Computed values

Within r²SCAN+D4, BiCu2SbS4 [Pmn21, orthorhombic] is found to have a maximum longitudinal piezoelectric stress coefficient of 0.42 C/m2, a highest longitudinal piezoelectric charge constant of 7.1 pC/N, a maximum longitudinal piezoelectric voltage coefficient of 24.7 mV m/N, a maximum shear piezoelectric coefficient of 17.5 pC/N, a dh of 1.1 pC/N and a maximum thickness-mode coupling k_t² for longitudinal bulk acoustic waves of 0.6 %.